First-principles data

Within PBEsol ΔSCF on r²SCAN+rVV10 geometries, a Si atom (bonded to F and 3 C) of intact adsorbed SiMe3F on adsorbate-free Mo (110) facet (adsorption density 0.89 nm⁻²) (remark: not checked against measurements; at best metastable, as a reacted form is lower; the hole is probably overscreened in this small cell) is found to have a core-level Si 2p3/2 binding-energy shift (relative to Si bonded to F and 3 C in gaseous SiMe3F, after adding the adsorbate-free surface's work function) of -0.46 eV. A Si atom (bonded to H and 3 N, and to O of the surface) of intact adsorbed SiH(NMe2)3 on clean m-HfO2(-111) (adsorption density 0.76 nm⁻²) was studied in HSE06 ΔSCF on r²SCAN+rVV10 geometries (remark: not checked against measurements), where its core-level Si 2p3/2 binding-energy shift (relative to Si bonded to H and 3 N in gaseous SiH(NMe2)3) equals 0.84 eV. A Si atom (bonded to 2 H and 2 I, and to O of the surface) of intact adsorbed SiH2I2 on hydroxylated w-ZnO(0001) with a bridging OH coverage of 5.6 nm⁻² (adsorption density 0.92 nm⁻²) was studied in HSE06 ΔSCF on r²SCAN+rVV10 geometries (remark: not checked against measurements; the slab has an unscreened polarization field; at best metastable, as a reacted form is lower; a bond of the surface opens), where its core-level Si 2p3/2 binding-energy shift (relative to Si bonded to 2 H and 2 I in gaseous SiH2I2) equals -3.25 eV.